DFT results

Cu2ZnZrSe4 (I-42m) by r2SCAN (remark: without LO-TO splitting) => highest optical phonon frequency at Γ 262 cm-1